Computed values

1. wurtzite aluminum nitride [P6_3mc], Ca-Mg pair (Ca_{Al}–Mg_{Al}), charge +1, spin 3/2, about Cs symmetry, nucleus: Al with 4 N at 1.86 to 1.91 Å, 3.91 Å from the atom with the most spin, mean of 2 alike: PBEsol on HSE06 geometries (remark: a state with opposed spins is lower; the ground state is unsure) quadrupole coupling constant CQ(²⁷Al) 4.97 MHz, net spin within the atom's Voronoi cell -0.001 electrons
2. corundum (aluminium oxide), Mg-Zn pair (Mg_{Al}–Zn_{Al}), charge +1, spin 3/2, about C1 symmetry, nucleus: Al with 6 O at 1.83 to 1.99 Å, 6.6 Å from the atom with the most spin: PBEsol on HSE06 geometries quadrupole coupling constant CQ(²⁷Al) -2.58 MHz, net spin within the atom's Voronoi cell -0.004 electrons